Calculated properties

Pt8In (space group I4/mmm) by PBEsol -> compression modulus 260 GPa
Ca4CoNiO6 (space group C2/m, No. 12) by CHGNet 0.3.0 (machine-learned potential) -> compression modulus 88 GPa
SrCuZn3 (space group Cmcm) by PET-OMat-S (machine-learned potential) -> compression modulus 49 GPa
Pd8Cd3Ga (space group P1, No. 1) by PET-OMat-S (machine-learned potential) -> compression modulus 124 GPa
PdPt3Te5Se3 (space group R3) by PBEsol (remark: doubtful: differences from other cells or methods may come from unequal k-meshes, smearings or other settings) -> compression modulus 109 GPa
WRuCu2 (space group P4/mmm) by MACE-MPA-0 (machine-learned potential) -> compression modulus 243 GPa
Fe2CoSi (space group I4/mmm) by r2SCAN (remark: doubtful) -> compression modulus 179 GPa
V3Se (space group Pm-3n) by r2SCAN -> compression modulus 192 GPa
TiSn4S5Se5 (space group Cm, No. 8) by rVV10 -> compression modulus 34 GPa
Al2InB3P3Sb3 (space group P31m, No. 157) by r2SCAN -> compression modulus 87 GPa
Zn4Si3GeO12 (space group P-1, No. 2) by PBEsol -> compression modulus 251 GPa
GdNiAl (space group P-62m, No. 189) by SevenNet-0 (machine-learned potential) -> compression modulus 92 GPa